First-principles data

PBEsol (partly with r²SCAN force constants) + T-matrix and Boltzmann transport predicts that a Be dopant on an In site in bixbyite In₂O₃ (Ia3̄, No. 206) (In site symmetry C2, defect charge +3, Be off-site, excl. free-carrier scattering, N_def = 1e20 cm^-3) (remark: the same calculation in r2SCAN missed its lab check on dopants that give free carriers; the defect's scattering is probably a little low) has a lattice thermal conductivity κ_L at 200 K of 14.4 W/(m K), a lattice thermal conductivity κ_L at 400 K of 7.46 W/(m K) and a lattice thermal conductivity κ_L at 600 K of 5.29 W/(m K).
PBEsol (partly with r²SCAN force constants) + T-matrix and Boltzmann transport gives H in an interstitial position in zinc-blende AlP (F4̄3m, No. 216) (charge state -1, free-carrier scattering neglected, defect concentration 1 × 10²⁰ cm⁻³) (remark: the same calculation in r2SCAN missed its lab check on dopants that give free carriers; the defect's scattering is probably a little low; rough, as an atom is too loosely held to be harmonic) a lattice thermal conductivity κ_L at 200 K of 49.0 W/(m K), a lattice thermal conductivity κ_L at 400 K of 30.7 W/(m K) and a lattice thermal conductivity κ_L at 600 K of 21.9 W/(m K).
PBEsol (partly with r²SCAN force constants) + T-matrix and Boltzmann transport gives a Cu dopant on a C site in 3C-SiC (F4̄3m, No. 216) (charge q = 0, 2S = 3, n_def = 1×10²⁰ cm⁻³) (remark: the same calculation in r2SCAN missed its lab check; leaves out scattering by the defect's spin or reorientation; may not be converged in the phonon mesh; from a small supercell, whose images affect the defect strongly) a lattice thermal conductivity κ_L at 200 K of 256 W/(m K), a lattice thermal conductivity κ_L at 400 K of 150 W/(m K) and a lattice thermal conductivity κ_L at 600 K of 109 W/(m K).